With SCAN, we obtain for rhombohedral SrAg4Bi2 [R-3m, #166] a D(E) averaged from about 0.2 eV below to about 0.2 eV above E_F of 0.139 states/eV per atom.
With PBE, we obtain for tetragonal Au2CuAl [I-4m2, #119] a D(E) averaged from about 0.2 eV below to about 0.2 eV above E_F of 0.256 states/eV per atom and an average Fermi velocity of 9.360 10⁵ m/s.
Calculations on monoclinic SbGa2BN4 [Cm, #8] (P = 5 GPa) with r2SCAN yield a D(E) averaged from about 0.2 eV below to about 0.2 eV above E_F of 0.078 states/eV per atom.
With PBE+SOC, we obtain for tetragonal ordered Si0.5Ge0.5 [I-4m2, #119] a D(E) averaged from about 0.2 eV below to about 0.2 eV above E_F of 0.360 states/eV per atom and an average Fermi velocity of 13.51 10⁵ m/s.
Calculations on Nb2W3 [Fmmm] (-1.5% biaxial strain in the (001) plane) with AM05 yield a D(E) averaged from about 0.2 eV below to about 0.2 eV above E_F of 0.493 states/eV per atom, a total energy per atom referenced to zero strain of 9.863 meV per atom and an average in-plane stress (σ_xx + σ_yy)/2 (tensile > 0) of -6.795 GPa.
Calculations on Zr2Rh4AlSb [R-3m] with rVV10 yield a D(E) averaged from about 0.2 eV below to about 0.2 eV above E_F of 0.457 states/eV per atom.
With SCAN, we obtain for rhombohedral ScNbS3 [R-3, #148] (remark: doubtful) a D(E) averaged from about 0.2 eV below to about 0.2 eV above E_F of 0.504 states/eV per atom.
With r2SCAN, we obtain for tetragonal MoVN2 [P4/mmm, #123] (remark: doubtful) a D(E) averaged from about 0.2 eV below to about 0.2 eV above E_F of 0.565 states/eV per atom, an average Fermi velocity of 4.091 10⁵ m/s, a spin polarisation of the electronic states near the Fermi level of -3.29 % and a maximum atom-resolved spin moment of 1.490 μ_B.
With RPBE, we obtain for orthorhombic In3BP4 [Pmmm, #47] (remark: doubtful: it relaxed to a cell whose proportions differ from the given one's by over 8%) a D(E) averaged from about 0.2 eV below to about 0.2 eV above E_F of 0.450 states/eV per atom.
With PBEsol, we obtain for cubic Sr2LuIn [Fm-3m, #225] a D(E) averaged from about 0.2 eV below to about 0.2 eV above E_F of 0.551 states/eV per atom and an average Fermi velocity of 3.841 10⁵ m/s.
With PBEsol, we obtain for cubic RuCoAg2 [Fm-3m, #225] a D(E) averaged from about 0.2 eV below to about 0.2 eV above E_F of 1.158 states/eV per atom, an average Fermi velocity of 2.734 10⁵ m/s, a spin polarisation of the electronic states near the Fermi level of -68.12 % and a maximum atom-resolved spin moment of 1.887 μ_B.
With PBE, we obtain for tetragonal Ba2TiTaO6 [P4/mmm, #123] (under biaxial strain of -2.25% in the (001) plane, other dimensions fixed) a D(E) averaged from about 0.2 eV below to about 0.2 eV above E_F of 0.215 states/eV per atom and an average in-plane stress (σ_xx + σ_yy)/2 (tensile > 0) of -10.71 GPa.